Simulation summary

At the r2SCAN level, Rb2AgNbS4 (space group Fddd, #70) shows a G of 5 GPa and a Young's modulus E of 14 GPa.
According to r2SCAN+U, Ba4Fe3NbO12 (space group R-3m, #166) has a calculated bandgap energy of 1.52 eV.
According to HSE06, (H3O)AlF4 (space group C2/m, #12) has a calculated minimum direct band gap of 9.50 eV.
According to r2SCAN+rVV10, CoPO3F (space group P63mc) has a volume of 11.1 A^3/atom.
At the HSE06 level, K2NaSb (space group P4/nmm, #129) shows a calculated bandgap energy of 1.40 eV.
According to HSE06, K2SrP4O12 (space group I-4, #82) has a net magnetization of 0.00 μB/atom.
At the r2SCAN level, BaP2O3N2 (space group Pmn21) shows a ΔH_f of -2.03 eV/atom.
At the r2SCAN level, Cu4NiO5 (space group C2/m, #12) shows a net magnetization of 0.00 μB/atom.
At the r2SCAN level, NaTiF5 (space group I212121) shows a net magnetization of 0.00 μB/atom.
According to constrained RPA (on r2SCAN's bands without spin), beta-TiBr3 (bands: r2scan) has a partially screened Coulomb interaction U of the frontier d bands (cRPA) of 3.8 eV, a constrained-RPA Hund's rule coupling in the frontier d manifold of 0.37 eV, a U/W (cRPA, frontier d bands) of 1.08 and an energy needed to transfer an electron from one ion to another, normalized by its orbitals' broadening from hopping of 1.42.
At the r2SCAN+U level, K3Na2Mn3F12 (space group Pmm2, #25) shows a ΔH_f of -2.98 eV/atom.
According to r2SCAN, Na2CdSe2 (space group Ibam) has a calculated bandgap energy of 1.87 eV.
According to r2SCAN+rVV10, LiMnP (space group P4/nmm) has a calculated bandgap energy of 0.00 eV.
At the r2SCAN+rVV10 level, KAgBr3 (space group Pnma, #62) shows a ΔH_f of -1.01 eV/atom.
According to PBE, MoBe3 (space group R-3m, #166) has a volume of 9.7 A^3/atom.
According to r2SCAN+rVV10, Mn5AlTe8 (space group P3m1, #156) has a ΔH_f of -0.48 eV/atom.
At the r2SCAN level, Yb5Pt3 (space group P63/mcm, #193) shows a calculated bandgap energy of 0.00 eV.
At the r2SCAN level, ScMg2Ni7B2 (space group R-3m) shows a density of 6.23 g/cm3, a formation energy with respect to competing phases of -27 meV per atom, an atomisation energy per atom of 4.78 eV/atom and a density of states at the Fermi energy of 0.33 per eV per atom.
According to r2SCAN, K2FeSe2 (space group Ibam) has a volume of 29.0 A^3/atom.
According to HSE06, RbMn2Zn2As3 (space group P4mm, #99) has a calculated bandgap energy of 0.97 eV.
According to r2SCAN, Li3Ni3SnGe (space group R3m) has a ΔH_f of -0.32 eV/atom.
At the PBEsol+DMFT at 1200 K, paramagnetic level, K2ZnFeO4 (space group I-4, #82) (double counting: following, kelvin: 1200) shows a charge gap of the paramagnetic DMFT solution of 1.2 eV, a maximum persistent local magnetic moment along one axis in the paramagnetic state (DMFT) of 3.8 Bohr magnetons and a highest DMFT-calculated instantaneous local moment along the quantization axis of 3.88 Bohr magnetons.
At the r2SCAN level, LaAlSiH (space group I41md, #109) shows a density of 4.65 g/cm3, a formation energy with respect to competing phases of 37 meV per atom, an atomisation energy per atom of 4.21 eV/atom and a density of states at the Fermi energy of 0.45 per eV per atom.
According to HSE06+D3, TlAsO2 (space group Cc, #9) has a ΔH_f of -1.03 eV/atom.